First-principles data

Task: estimate the r2SCAN result for titanium dioxide [I4_1/amd, #141] (anatase, shearing (010) planes in the [100] direction, other stresses allowed to relax) (remark: past the first instability in r2SCAN).
Answer: relative change in shear-plane spacing at 38.5% shear strain 0.8 % and relative change in shear-plane spacing at 42% shear strain 1.6 %

Task: estimate the r2SCAN result for zirconia [P2_1/c, #14] (baddeleyite-type, a < b < c setting, β = 99°, relaxed (pure) shear on the (011)[100] slip system).
Answer: relative change in shear-plane spacing at 1.4% shear strain 0.1 %, relative change in shear-plane spacing at 3.5% shear strain 0.2 %, relative change in shear-plane spacing at 7% shear strain 0.4 %, relative change in shear-plane spacing at 10.5% shear strain 0.5 %, relative change in shear-plane spacing at 12.2% shear strain 0.7 % and relative change in shear-plane spacing at 14% shear strain 1.0 %

Q: What does r2SCAN give for SiC [P63mc] (6H polytype, in shear on (0001) along [2-1-10], other stresses relaxed)?
A: The relative change in shear-plane spacing at 1.4% shear strain is 0.0 %, the relative change in shear-plane spacing at 3.5% shear strain is 0.0 %, the relative change in shear-plane spacing at 7% shear strain is 0.1 %, the relative change in shear-plane spacing at 10.5% shear strain is 0.2 %, the relative change in shear-plane spacing at 14% shear strain is 0.4 % and the relative change in shear-plane spacing at 17.5% shear strain is 0.5 %.

Task: estimate the r2SCAN result for aluminum arsenide [F-43m, #216] ((111)[-1-12] shear loading, all other σ_ij = 0).
Answer: relative change in shear-plane spacing at 21% shear strain 1.4 %, relative change in shear-plane spacing at 24.5% shear strain 2.0 % and relative change in shear-plane spacing at 28% shear strain 2.7 %